Rb4CuSi2O7 [P-1], neutral O interstitial, 28-atom cell, from the pure elements / DFT-r2SCAN / defect formation energy 0.91 eV
PtPS [P2₁3, No. 198], (001) facet, 8.7 Å film / DFT-r2SCAN / density of states within about 0.2 eV of the Fermi level 0.349 states/eV per atom
TaNbN₂ [P3m1, No. 156], Nb-site Ti (site 4 of 4), 25% Ti / DFT (LDA) / density of states within about 0.4 eV of the Fermi level 0.258 states/eV per atom
HfTiCu [P4/nmm], (110) surface, 10.8 Å film / HISS / density of states within about 0.2 eV of the Fermi level 0.670 states/eV per atom
CeAl [Cmcm, No. 63] / HSE12 / computed band gap 0.00 eV
Mg₂Zn₆S₇Se [P3m1, No. 156], S-site Te (site 4 of 7), 1 in 21 / r2SCAN+rVV10 / substitution energy 1.27 eV
MgCd₂HgSe₄ [I-42m, No. 121] / DFT (LDA) / energy of formation -0.63 eV per atom
Rb2ZrBr6, (111) film, about 12 Å thick (on the ordered crystal's own axes) / DFT-HSE06 / computed band gap 3.94 eV
A15 Fe, neutral monovacancy (14-fold site), 32-atom cell / PBEsol+DMFT / largest lasting moment of a d shell in the paramagnet 2.269 μB / largest instantaneous moment of a d shell 2.633 μB
Cs₂MnI₆ [Fm-3m, No. 225] / PBEsol+DMFT / largest lasting moment of a d shell in the paramagnet 3.773 μB / largest instantaneous moment of a d shell 3.938 μB
Na₂UO₄ [Pbam, No. 55], Na-site Ca, 1 in 8 / DFT-PBEsol / lattice constant a 5.698 Å / lattice constant b 9.752 Å / lattice constant c 3.491 Å / mean distance from the doped site to its 7 nearest neighbours 2.418 Å / change in volume per atom 0.087 %
In₄Ga₂P₃As₃ [P-4m2, No. 115], neutral missing In atom (site 2 of 2), 24-atom cell / TM / computed widest gap near the Fermi level 0.349 eV / computed gap between filled and empty levels 0.000 eV
Fe₄GaAl₃ [Pmmm, No. 47] / DFT-PBEsol / bulk modulus 191 GPa
Zr₄AsN₂S [P-6m2, No. 187] / DFT-PBEsol / bulk modulus 186 GPa
OsGa2 [Fddd], (001) surface, 10.9 Å film / DFT-PBEsol / computed band gap 0.00 eV
Y₄Ni₂Si₃Ge [Cm, No. 8] / DFT-HSE06 / net moment 0.08 μB per atom